Calculations on iridium at the indium position in ordered In0.5Al0.5P (P-4m2, tetragonal) with DD-RSH-CAM yield a zero-phonon line energy E_ZPL for capture of a hole by the defect with charge -1 of 1.40 eV, a reorganization energy for hole capture by the q = -1 defect of 0.19 eV, a mean energy of the phonons coupled to hole capture by a centre of charge -1 of 36 meV, a lower limit on the Huang–Rhys factor for hole capture by a center of charge -1 of 5.3, a classical barrier for nonradiative hole capture in charge state -1 of 1.92 eV and an emission maximum assuming radiative hole capture by a center of charge -1 of 1.21 eV.
With DD-RSH-CAM, we obtain for rhenium at the magnesium position in ordered Mg0.125Zn0.875Se (F-43m, cubic) (atomically ordered alloy) a zero-phonon line for electron capture in charge state +2 of 2.38 eV, a Franck–Condon relaxation energy on electron trapping by the +2 charge state of 0.24 eV, a ⟨ħω⟩ (e⁻ capture, initial q = +2) of 26 meV, a lower-bound Huang-Rhys factor for capture of an electron by the defect with charge +2 of 9.4, a classical activation energy for non-radiative electron capture by a centre of charge +2 of 4.69 eV and an emission peak energy for radiative electron capture in charge state +2 of 2.14 eV.
With DD-RSH-CAM, we obtain for antimony at the zinc position in cubic zinc(II) sulfide a zero-phonon line energy E_ZPL for capture of a hole by the defect with charge 0 of 2.71 eV, a reorganization energy for hole capture by the q = 0 defect of 0.67 eV, a mean energy of the phonons coupled to hole capture by a centre of charge 0 of 25 meV, a lower limit on the Huang–Rhys factor for hole capture by a center of charge 0 of 26.7, a classical barrier for nonradiative hole capture in charge state 0 of 1.55 eV and an emission maximum assuming radiative hole capture by a center of charge 0 of 2.04 eV.
With HSE06, we obtain for manganese at the strontium position in cubic strontium titanium oxide (remark: this method missed its lab check on levels) a zero-phonon line energy E_ZPL for capture of a hole by the defect with charge 0 of 1.83 eV, a reorganization energy for hole capture by the q = 0 defect of 1.73 eV and a classical barrier for nonradiative hole capture in charge state 0 of 0.00 eV.
Calculations on palladium in an interstitial position in ordered InAs0.25P0.75 (P-43m, cubic) (atomically ordered alloy) with r2SCAN+rVV10 with HSE06 band edges (remark: a lower state may be missing) yield a zero-phonon line for electron capture in charge state +1 of 0.94 eV.
Calculations on interstitial K in HfZrO4 (P21) (an ordered alloy) with r2SCAN with HSE06 band edges + a polaron self-interaction correction (remark: a lower state may be missing; the carriers may be the host's own) yield a zero-phonon line energy E_ZPL for capture of a hole by the defect with charge 0 of 4.54 eV, a reorganization energy for hole capture by the q = 0 defect of 1.12 eV, a mean energy of the phonons coupled to hole capture by a centre of charge 0 of 58 meV, a lower limit on the Huang–Rhys factor for hole capture by a center of charge 0 of 19.2, a classical barrier for nonradiative hole capture in charge state 0 of 2.62 eV and a 300 K emission peak width (FWHM) for capture of a VBM hole by the 0 charge state of 0.67 eV.
Calculations on iodine at the selenium position in cristobalite-like germanium diselenide (I-42d, tetragonal) with r2SCAN+rVV10 with HSE06 band edges (remark: this method missed its lab check on levels) yield a zero-phonon line energy E_ZPL for capture of a hole by the defect with charge -1 of 1.31 eV, a reorganization energy for hole capture by the q = -1 defect of 0.39 eV and a 300 K emission peak width (FWHM) for capture of a VBM hole by the -1 charge state of 0.34 eV.
With HSE06, we obtain for nickel in an interstitial position in B-niobia (remark: a lower state may be missing; a charge may not be stable; this method missed its lab check on levels) a zero-phonon line for electron capture in charge state +3 of 3.04 eV, a Franck–Condon relaxation energy on electron trapping by the +3 charge state of 1.21 eV, a ⟨ħω⟩ (e⁻ capture, initial q = +3) of 77 meV, a lower-bound Huang-Rhys factor for capture of an electron by the defect with charge +3 of 15.8, a classical activation energy for non-radiative electron capture by a centre of charge +3 of 0.68 eV and an emission peak energy for radiative electron capture in charge state +3 of 1.82 eV.
With DD-RSH-CAM, we obtain for phosphorus at the gallium position in ordered Ga0.875Al0.125As (F-43m, cubic) (ordered-alloy cell, site 4a, As coordination number 4, mean interatomic distance to these As atoms 2.46 Å) a zero-phonon line for electron capture in charge state +2 of 0.96 eV, a Franck–Condon relaxation energy on electron trapping by the +2 charge state of 0.19 eV, a ⟨ħω⟩ (e⁻ capture, initial q = +2) of 23 meV, a lower-bound Huang-Rhys factor for capture of an electron by the defect with charge +2 of 8.0, a classical activation energy for non-radiative electron capture by a centre of charge +2 of 0.79 eV and an emission peak energy for radiative electron capture in charge state +2 of 0.77 eV.
Calculations on interstitial Ar in rhombohedral YOF (R-3m) with DD-RSH-CAM (remark: a lower state may be missing; the carriers may be the host's own; a charge may not be stable; this method missed its lab check on levels) yield a zero-phonon line for electron capture in charge state +1 of 6.47 eV, a Franck–Condon relaxation energy on electron trapping by the +1 charge state of 1.76 eV, a ⟨ħω⟩ (e⁻ capture, initial q = +1) of 49 meV, a lower-bound Huang-Rhys factor for capture of an electron by the defect with charge +1 of 35.7, a classical activation energy for non-radiative electron capture by a centre of charge +1 of 3.17 eV and an emission peak energy for radiative electron capture in charge state +1 of 4.71 eV.
With HSE06, we obtain for platinum at the tungsten position in tungstic oxide (P2_1/c, monoclinic) a zero-phonon line for electron capture in charge state -1 of 1.64 eV, a Franck–Condon relaxation energy on electron trapping by the -1 charge state of 1.36 eV, a ⟨ħω⟩ (e⁻ capture, initial q = -1) of 50 meV, a lower-bound Huang-Rhys factor for capture of an electron by the defect with charge -1 of 27.3 and a classical activation energy for non-radiative electron capture by a centre of charge -1 of 0.01 eV.
With DD-RSH-CAM, we obtain for potassium at the molybdenum position in rhombohedral molybdenum(IV) sulfide a zero-phonon line energy E_ZPL for capture of a hole by the defect with charge -2 of 0.70 eV, a reorganization energy for hole capture by the q = -2 defect of 0.04 eV, an emission maximum assuming radiative hole capture by a center of charge -2 of 0.66 eV and a 300 K emission peak width (FWHM) for capture of a VBM hole by the -2 charge state of 0.11 eV.
With r2SCAN with HSE06 band edges + a polaron self-interaction correction, we obtain for Sr on Al's site in GaAl3P4 (P-43m) (an ordered alloy) (remark: a charge may not be stable; this method missed its lab check on levels) a zero-phonon line for electron capture in charge state 0 of 1.47 eV, a Franck–Condon relaxation energy on electron trapping by the 0 charge state of 0.22 eV, a ⟨ħω⟩ (e⁻ capture, initial q = 0) of 32 meV, a lower-bound Huang-Rhys factor for capture of an electron by the defect with charge 0 of 7.0, a classical activation energy for non-radiative electron capture by a centre of charge 0 of 1.74 eV and a PL band width W(300 K) for electron capture by the 0 state of 0.27 eV.
With DD-RSH-CAM, we obtain for niobium at the scandium position in C-type scandium(III) oxide (at the 8a Wyckoff position with 6 O nearest neighbours, average distance 2.12 Å) a zero-phonon line energy E_ZPL for capture of a hole by the defect with charge +1 of 4.24 eV, a reorganization energy for hole capture by the q = +1 defect of 1.11 eV, a mean energy of the phonons coupled to hole capture by a centre of charge +1 of 78 meV, a lower limit on the Huang–Rhys factor for hole capture by a center of charge +1 of 14.2, a classical barrier for nonradiative hole capture in charge state +1 of 2.22 eV and an emission maximum assuming radiative hole capture by a center of charge +1 of 3.13 eV.
Calculations on Au on Zn's site in Zn4SeS3 (P-43m) (an ordered alloy) with r2SCAN with HSE06 band edges + a polaron self-interaction correction (remark: this method missed its lab check on levels) yield a zero-phonon line for electron capture in charge state 0 of 1.84 eV, a Franck–Condon relaxation energy on electron trapping by the 0 charge state of 0.25 eV, a ⟨ħω⟩ (e⁻ capture, initial q = 0) of 27 meV, a lower-bound Huang-Rhys factor for capture of an electron by the defect with charge 0 of 9.3, a classical activation energy for non-radiative electron capture by a centre of charge 0 of 2.56 eV and a PL band width W(300 K) for electron capture by the 0 state of 0.28 eV.
With HSE06, we obtain for lithium at the boron position in zinc-blende boron phosphide a zero-phonon line energy E_ZPL for capture of a hole by the defect with charge -2 of 1.16 eV.